compound, theory, remark, result
C2/m TaAs2(20-1) on R-3m SrNiF6(10-10), r2SCAN+rVV10 with HSE06 band edges, this method failed a lab check: a barrier's change between two metals on one substrate, Φ_Bn 0.487 eV; Φ_Bp 3.35 eV
P4/mmm TiAl(001) on Pnnm FeAs2(101), r2SCAN+rVV10 with HSE06 band edges, this method failed a lab check: a barrier's change between two metals on one substrate, Φ_Bn 0.589 eV; Φ_Bp 0.734 eV
orthorhombic YScO3(001) with a cubic NiAl(110) overlayer, r2SCAN+rVV10 with HSE06 band edges, this method failed a lab check: a barrier's change between two metals on one substrate, Φ_Bn 3.03 eV; Φ_Bp 3.28 eV
tetragonal Ba2ZrS4(001) with a cubic TbHg(100) overlayer, r2SCAN+rVV10 with HSE06 band edges, this method failed a lab check: a barrier's change between two metals on one substrate; 4f levels left out, Φ_Bn -1.17 eV; Φ_Bp 2.54 eV
Cd(0001)/HfGeO4(001), r2SCAN+rVV10 with HSE06 band edges, -, Φ_Bn 1.21 eV
Au(111)/Li2CO3(001), r2SCAN+rVV10 with HSE06 band edges, -, Φ_Bn 4.61 eV
Fm-3m Cu(111) on R-3 CaSnO3(0001), r2SCAN+rVV10 with HSE06 band edges, this method failed a lab check: a barrier's change between two metals on one substrate, Φ_Bn 1.15 eV; Φ_Bp 3.65 eV
hexagonal ZnS(10-10) with a tetragonal Pt2Si(100) overlayer, r2SCAN+rVV10 with HSE06 band edges, this method failed a lab check: a barrier's change between two metals on one substrate, Φ_Bn 1.60 eV; Φ_Bp 1.84 eV
tetragonal K2MgH4(001) with a cubic Al(100) overlayer, r2SCAN+rVV10 with HSE06 band edges, this method failed a lab check: a barrier's change between two metals on one substrate, Φ_Bn 3.84 eV; Φ_Bp 0.761 eV
cubic SrTiO3(100) with a tetragonal Ta2B(001) overlayer, r2SCAN+rVV10 with HSE06 band edges, this method failed a lab check: a barrier's change between two metals on one substrate, Φ_Bn 0.308 eV; Φ_Bp 3.03 eV
hexagonal ZnS(0001)A [4H polytype] with a hexagonal Sc5Si3(0001) overlayer, r2SCAN+rVV10 with HSE06 band edges, this method failed a lab check: a barrier's change between two metals on one substrate, Φ_Bn 1.07 eV; Φ_Bp 2.37 eV
AlGaAs2(110)/CoAl interface, r2SCAN with HSE06 band edges, this method failed a lab check: a barrier's change between two contacts on one III–V crystal; this method failed a lab check: a barrier's change between two nitrides or other such compounds on Si or Ge, Φ_Bn 0.655 eV; Φ_Bp 1.08 eV